Computed values

MgCrON in P4/mmm was studied in DFT (r2SCAN), where its plasma frequency equals 1.33 eV, its rms Fermi velocity equals 1.69 ×10⁵ m/s, its resistivity times mean free path equals 52.9 ×10⁻¹⁶ Ω m², its lowest plasma frequency equals 0.46 eV, its highest plasma frequency equals 1.59 eV and its resistivity times mean free path along best axis equals 37.7 ×10⁻¹⁶ Ω m². Within DFT (r2SCAN), Rh2CoAl in P4/mmm is found to have a plasma frequency of 4.80 eV, a rms Fermi velocity of 4.61 ×10⁵ m/s, a resistivity times mean free path of 12.4 ×10⁻¹⁶ Ω m², a lowest plasma frequency of 4.04 eV, a highest plasma frequency of 5.14 eV and a resistivity times mean free path along best axis of 10.1 ×10⁻¹⁶ Ω m².